Calculated properties

When a nanosheet of Ta3Te5S is calculated with PET-MAD-S 1.6 (machine-learned potential) (remark: doubtful: the cell and its end members may not have kept one structure), the alloy formation energy referenced to the corresponding TaS2 and TaTe2 sheets is -10.14 meV/atom.